N2H4 on α-cristobalite SiO2(101) with 4.9 single silanols per nm² (intact molecule, surface coverage 0.61 nm^-2) was studied in r2SCAN+rVV10, where its adsorption-induced deformation energy of the surface equals 0.30 eV, its distortion energy of the adsorbate, E_dist,ads equals 0.04 eV, its interaction energy of the deformed adsorbate and surface equals -1.27 eV, its nonlocal dispersion component of E_ads equals -0.14 eV, its zero-point energy change upon adsorption (ΔZPE) equals 0.10 eV and its highest harmonic vibrational frequency of the adsorbate equals 3562 cm-1.
Within r2SCAN+rVV10, atomic O adsorbed on fluorinated α-Al2O3(0001), with 15.3 bridging F per nm² (at an adsorbate coverage of 0.73 per square nanometre) (remark: at best metastable, as a reacted form is lower in r2SCAN+rVV10) is found to have an adsorption-induced deformation energy of the surface of 0.00 eV, an interaction energy of the deformed adsorbate and surface of -0.10 eV, a nonlocal dispersion component of E_ads of -0.05 eV and a zero-point energy change upon adsorption (ΔZPE) of 0.01 eV.
Within r2SCAN+rVV10, AlMe3 adsorbed on bare Si(111), with adatoms and rest atoms (2×2) (intact molecule, surface coverage 0.65 nm^-2) (remark: at best metastable, as a reacted form is lower in r2SCAN+rVV10) is found to have an adsorption-induced deformation energy of the surface of 0.05 eV, a distortion energy of the adsorbate, E_dist,ads of 0.43 eV, an interaction energy of the deformed adsorbate and surface of -1.62 eV and a nonlocal dispersion component of E_ads of -0.29 eV.